Simulation summary

crystal & space group & case & functional & remark & surface energy [J/m2] \\
\hline
CoFe & Cmmm, orthorhombic & (100)-oriented surface, t$_{film}$ = 5.6 Å & DFT-PBEsol & - & 2.89 \\
Pb$_{6}$S$_{5}$Se & C2/m, monoclinic & (010)-oriented surface, t$_{film}$ = 12.6 Å & DFT-PBE & doubtful: it includes the strain energy of another functional's geometry & 0.40 \\
TiSiO$_{4}$ & Cmmm, orthorhombic & (100)-oriented surface, t$_{film}$ = 15.7 Å & DFT (LDA) & - & 1.15 \\
SrSi$_{2}$ & R-3m, rhombohedral & (11-20)-oriented surface, t$_{film}$ = 3.9 Å & PW91 & doubtful: it includes the strain energy of another functional's geometry & 0.72 \\
ZrSiO$_{4}$ & I-4m2, tetragonal & (100)-oriented surface, t$_{film}$ = 5.6 Å & SevenNet-0 (machine-learned potential) & - & 0.42 \\
GeSc$_{2}$SeTe$_{3}$ & Imm2, orthorhombic & (010)-oriented surface, t$_{film}$ = 11.6 Å & DFT (LDA) & doubtful: it includes the strain energy of another functional's geometry & 0.39 \\
rutile SnO2 & P42/mnm & (100) surface, 7.2 Å film & rigid-ion Morse (force field) & - & 2.19 \\
ReRu & R-3m & (11-20) surface, 8.1 Å film & LDA (VWN) & doubtful: it includes the strain energy of another functional's geometry & 3.45 \\